| Formula | Symmetry | System | Theory | Remark | Surface energy [J m-2] | experimental value |
|---|---|---|---|---|---|---|
| WC-type NbN | P6̄m2, no. 187 | (112̄0) surface plane, film thickness 10.3 Å | PBEsol | - | 3.2 | - |
| RhCoPt2 | C2/m | (010) surface, 5.4 Å film | PBEsol | - | 2.4 | - |
| Zr₂HfCN₂ | Imm2, no. 44 | (010) surface plane, film thickness 9.1 Å | PBEsol | - | 1.7 | - |
| ZnO | P4₂/mnm, no. 136 | (110) surface plane, film thickness 5.9 Å | PBEsol | - | 1.0 | - |
| SnIn₂SiO₇ | Cm, no. 8 | (010) surface plane, film thickness 4.4 Å | SevenNet-0 (machine-learned potential) | - | 1.1 | - |
| SnZnO₃ | C2/m, no. 12 | (100) surface plane, film thickness 6.3 Å | RPBE | doubtful: it includes the strain energy of another functional's geometry | 0.4 | - |
| WZrN₂ | P6̄m2, no. 187 | (112̄0) surface plane, film thickness 7.3 Å | PBEsol | - | 1.1 | - |
| ZnCdS₂ | R3m, no. 160 | (112̄0) surface plane, film thickness 4.0 Å | PBE+D3(BJ) | doubtful: it includes the strain energy of another functional's geometry | 0.5 | - |
| LaAgO2 | P63/mmc | (11-20) surface, 7.7 Å film | PBE | - | 0.6 | - |
| InI | Cmcm, no. 63 | (001) surface plane, film thickness 9.4 Å | PBEsol | - | 0.2 | - |
| ZrGeO₄ | I4₁/a, no. 88 | (001) surface plane, film thickness 10.5 Å | PBE | doubtful: it includes the strain energy of another functional's geometry | 0.8 | - |
| Co | Fm-3m | (111) surface, 4.0 Å film | PET-OMat-S (machine-learned potential) | - | 2.0 | Co (Fm-3m): mean surface energy 1.95 J/m² (solid at melting point) |
| TlI | Fm-3m | (110) surface, 12.6 Å film | PBE | - | 0.1 | - |
| KMo3S3 | P63/m | (0001) surface, 4.4 Å film | PET-OMAD-S (machine-learned potential) | - | 0.9 | - |
| CuTa₃ | Pm3̄m, no. 221 | (111) surface plane, film thickness 4.6 Å | r²SCAN | doubtful: it includes the strain energy of another functional's geometry | 2.5 | - |
| ZnCdO₂ | R3m, no. 160 | (112̄0) surface plane, film thickness 5.1 Å | PBE | - | 0.7 | - |